Calculated properties

Crystal & Space group & Case & Functional & Remark & Result \\
\hline
CrF$_{4}$(OH)(H$_{2}$O)²⁻ (aq) & - & octahedral, spin multiplicity 4 & ωB97M-V/SMD//B3LYP-D4 with no outer waters & - & HOMO energy -8.969 eV; LUMO energy (may be a diffuse state) 0.859 eV; continuum solvation energy -974.2 kJ/mol; dipole moment (about the center of mass) 8.93 D \\
moly disilicide & I4/mmm & Ag impurity, rich limits from the elemental reference phases or the onset of spontaneous vacancy formation, neglecting secondary compound phases & r2SCAN & not checked against measurements; may not be converged with the cell's size; this route is in doubt & equilibrium activation energy of diffusion as an interstitial, from its most stable site (Mo-rich) 6.92 eV; equilibrium activation energy of diffusion as an interstitial, from its most stable site (Si-rich) 6.21 eV \\
interstitial C at the coincidence interface of tetragonal MoSi2(110) with TiN(001) & - & 1.06 nm² of interface per solute atom, surface cell ratio 6:12, relative rotation 1.7°, residual TiN strain 2.7% / -3.8% & r2SCAN & not checked against measurements; an idealized interface, with no sites tried inside the TiN & segregation energy from an interstitial site in bulk MoSi2 (negative if bound) (most stable site) -3.67 eV \\
AlH(hfac) adsorbed on Al-terminated θ-CuAl2(001) & - & hfac: hexafluoroacetylacetonate & rev-vdW-DF2 & - & work function change on adsorption (one adsorbate per 1.83 nm²) 0.41 eV; highest harmonic wavenumber of the adsorbate 3094 cm-1 \\
4H-SiC (space group P6₃mc) in which Sn replaces 2.78% of the Si atoms (1.3×10²¹ cm⁻³) & - & dopants: neutral and periodic, site: hexagonal, neighbors: 4 C, lattice: undoped r2SCAN, site symmetry: 3m, SOC: off & TASK on r2SCAN geometries & not checked against measurements; another form is close in energy, and other methods may prefer it & band velocity relative to the undoped band's (corrected for the array's band folding, conduction band, at the level that one electron per dopant would reach) 0.99; spectral weight kept by the unfolded band (conduction band, at the level that one electron per dopant would reach) 97 %; share of the band on Sn (conduction band, at the level that one electron per dopant would reach) 2.3 %; share of the band on the replaced atom before doping (conduction band, at the level that one electron per dopant would reach) 1.9 % \\
In-Ga-Zn oxide (amorphous, 1:1:2 metal atomic ratio) & - & Zn atom (bonded to 5 O; 3.59 Å from the defect) at an O vacancy (charge +2; the missing O was bonded to 2 In and 2 Zn; nearest metals Zn at 2.0 Å, In at 2.4 Å, In at 2.4 Å, Zn at 3.0 Å and Ga at 3.4 Å) & LAK on r2SCAN geometries & such values missed their lab check; a learned potential made the glass; includes a lasting rearrangement of the glass & quadrupole coupling C_Q of ⁶⁷Zn 26.5 MHz \\
Si$_{3}$Ge (P-4m2) with a substitutional Al concentration of 3.8×10²⁰/cm³ (3.12% of Ge lattice sites) & - & chemically ordered alloy, periodic neutral impurities, r2SCAN lattice of the undoped host, spin-orbit coupling neglected & r2SCAN & not checked against measurements & Fermi level below the valence band edge 0.181 eV; Fermi level below the conduction band edge 0.702 eV \\
amorphous InGaZnO4 of low density (4.75 g/cm³) & - & O atom (bonded to 1 In and 2 Zn; 3.60 Å from the defect) at an O vacancy (charge 0; the missing O was bonded to 1 In, 1 Ga and 1 Zn; nearest metals In at 1.7 Å, Ga at 1.7 Å, Zn at 2.4 Å, Ga at 3.0 Å and Zn at 3.7 Å) & r2SCAN & such values missed their lab check; a learned potential made the glass & quadrupole coupling C_Q of ¹⁷O 5.46 MHz; field-gradient asymmetry η 0.49 \\